Simulation summary

Calculations on tetragonal ordered SrZr<sub>0.5</sub>Ti<sub>0.5</sub>O<sub>3</sub> (P4mm, no. 99) with DFT-PBEsol yield an energy per atom referenced to the P4/mmm structure of 1.10 meV per atom. With DFT (LDA), we obtain for a sheet of SnBi2Se4 (remark: doubtful) a vacuum work function of 5.14 eV. With DFT-PBE, we obtain for hexagonal ZrMoCS (P-6m2, no. 187) (lattice fixed to that of TiMoCS) a DOS near E<sub>F</sub> (about ±0.2 eV) of 0.435 states/eV per atom. With HSE06@PBE, we obtain for tetragonal Ca<sub>2</sub>CdSnF<sub>8</sub> (P4mm, no. 99) a calculated electronic band gap of 3.35 eV. With GW (G0W0@PBEsol), we obtain for monoclinic H<sub>2</sub>HgSiO<sub>4</sub> (Pm, no. 6) a calculated electronic band gap of 2.20 eV. With DFT (LDA), we obtain for orthorhombic ordered HfSi<sub>0.5</sub>Ge<sub>0.5</sub> (Pmmm, no. 47) a DOS near E<sub>F</sub> (about ±0.2 eV) of 0.426 states/eV per atom. With DFT-PBEsol, we obtain for wurtzite CdSe (P63mc) a mass density of 5.624 g/cm³, an avg. NN distance r<sub>NN</sub> of 2.636 Å, a lattice constant a of 4.308 Å, a c of 7.031 Å and a Cd-site bond length averaged over the 4 nearest neighbours of 2.638 Å. Experimentally, CdSe (P63mc) has a density of 5.74 g/cm³ (300 K) and a = 4.299, c = 7.011 Å (wurtzite). With CHGNet 0.3.0 (machine-learned potential), we obtain for monoclinic Cd<sub>5</sub>HgSe<sub>3</sub>Te<sub>3</sub> (Cm, no. 8) (+0.5% [100] uniaxial strain) a mean atomic volume of 33.2 Å3/atom. Calculations on tetragonal ordered NaTa<sub>0.5</sub>Nb<sub>0.5</sub>O<sub>3</sub> (P4/mmm, no. 123) with DFT-PBE (remark: doubtful: it includes the strain energy of another functional's geometry) yield a formation enthalpy of -2.55 eV/atom. With DFT-r2SCAN, we obtain for hexagonal TiSiC<sub>2</sub> (P6<sub>3</sub>mc, no. 186) (lattice fixed to that of HfSiC<sub>2</sub>) a calculated electronic band gap of 1.45 eV. Calculations on K4GeCS6 (P-62m) with DFT-r2SCAN yield a lowest zone-centre optic mode frequency (negative when imaginary) of 20.75 cm-1, a mean electronic dielectric constant ε<sub>∞</sub> of 3.254 and a long-wavelength index of refraction (isotropic average) of 1.804. Calculations on rhombohedral HfSiC<sub>2</sub> (R3m, no. 160) with PET-OMat-S (machine-learned potential) (remark: without LO-TO splitting) yield an ω<sub>max</sub>(Γ) of 763 cm-1. With DFT-r2SCAN, we obtain for orthorhombic Li<sub>2</sub>NbSe<sub>2</sub> (Fmm2, no. 42) a mean atomic volume of 20.7 Å3/atom. Calculations on orthorhombic ordered TiSe<sub>0.5</sub>S<sub>0.5</sub> (Imm2, no. 44) ((100) plane strained biaxially by +1.5%) with DFT-PBE yield a maximum first-shell Ti–neighbour separation r<sub>max</sub> of 2.598 Å and a strain perpendicular to the (100) plane of -1.056 %. With DFT-PBE, we obtain for a sheet of In6SSe2Te6 (on the lattice of Sb6SSe2Te6) a DOS near E<sub>F</sub> (about ±0.2 eV) of 0.343 states/eV per atom. With DFT-PBE, we obtain for trigonal In<sub>2</sub>Ga<sub>3</sub>AlSb<sub>6</sub> (P3m1, no. 156) a K<sub>0</sub> of 42 GPa.